{"formula": "Ag_Co at the Σ11 (113)[1-10] symmetric tilt grain boundary in CaF2-type CoSi2", "case": "substituting on the most compressed Co site, one solute atom per 0.94 nm²", "xc": "r²SCAN", "remark": "not checked against measurements", "bulk-to-segregation-site energy difference for the solute, substitutional in bulk CoSi2 as reference (negative = exothermic segregation) [eV]": 0.89}